Simulation summary

* OH-terminated amorphous HfO2 (6.7 OH nm⁻²), reaction O-H* + HfCpCl3 → O-Hf(C5H5)Cl2* + HCl (HfCpCl3 = trichloro(cyclopentadienyl)hafnium) at a full inhibitor layer of acetylacetone (enol) (bound by Hacac + OH* → C5H7O2* + H2O; 3.3 per nm²), less one molecule per cell,, 1.19 nm² cell, gas at 10 Pa: transition-state theory on rev-vdW-DF2//r2SCAN+rVV10 (remark: not checked against measurements; from a constrained structure, not a true saddle; one patch of a glass that a learned potential made; the inhibitors move aside, over an unknown barrier; the true top may be higher; with estimated vibrations) log₁₀ of the net reaction rate per surface site (s⁻¹) at 150 °C, side reactions ignored -10.9, log₁₀ of the net reaction rate per surface site (s⁻¹) at 250 °C, side reactions ignored -9.4, log₁₀ of the net reaction rate per surface site (s⁻¹) at 350 °C, side reactions ignored -8.3
* bare TiN(100), reaction [C7H6O]* + Ru(tmm)(CO)3 → [C7H6O]Ru(tmm)(CO)2* + CO (Ru(tmm)(CO)3 = tricarbonyl(trimethylenemethane)ruthenium) at a full inhibitor layer of benzaldehyde (bound by benzaldehyde → benzaldehyde*; 2.2 per nm²), less one molecule per cell,, 1.78 nm² cell, gas at 10 Pa: transition-state theory on optB88-vdW//r2SCAN+rVV10 (remark: not checked against measurements; from a constrained structure, not a true saddle; the separated products may be too high; with estimated vibrations) log₁₀ of the net reaction rate per surface site (s⁻¹) at 150 °C, side reactions ignored -7.2, log₁₀ of the net reaction rate per surface site (s⁻¹) at 250 °C, side reactions ignored -6.3, log₁₀ of the net reaction rate per surface site (s⁻¹) at 350 °C, side reactions ignored -5.6